Simulation summary

Crystal; Space group; Method; Polycrystalline shear modulus in the Voigt-Reuss-Hill approximation [GPa]; E_VRH [GPa]; Second-order elastic constant C11 [GPa]; Second-order elastic constant C12 [GPa]; Second-order elastic constant C13 [GPa]; Second-order elastic constant C33 [GPa]
TaVN2; P-6m2; PBE; 236.3; 570.3; 603.5; 182.8; 131.8; 832.0